{"compound": "α-quartz O2Si", "system": "vacancy–germanium complex (VO–GeSi), charge +1, spin 1/2, about C1 symmetry, nucleus: Ge with 3 O at 1.75 Å, part of the defect and with the most spin", "method": "DFT-HSE06", "remark": "this charge is never the stable one", "nuclear quadrupole coupling constant CQ of ⁷³Ge [MHz]": 14.8, "ηQ": 0.64, "site spin magnetisation (Voronoi-cell integration) [electrons]": 0.645, "integrated s spin density inside the atomic PAW sphere [electrons]": 0.187, "p-orbital spin population in the atom's PAW sphere [electrons]": 0.197, "d-orbital spin population in the atom's PAW sphere [electrons]": 0.009}
{"compound": "GaInO4Zn", "space_group": "P2/m", "system": "zinc–zinc complex (ZnGa–ZnGa), Ga and Zn ordered in rows, charge 0, spin 1, about C2h symmetry, nucleus: In with 6 O at 2.15 to 2.21 Å, 4.62 Å from the atom with the most spin, mean of 4 alike", "method": "DD-PBE0 on HSE06 geometries", "remark": "the isotropic part lacks core polarization", "¹¹⁵In isotropic hyperfine constant [MHz]": -6.49, "anisotropic ¹¹⁵In hyperfine interaction constant b (A∥ = a + 2b) [MHz]": 0.23}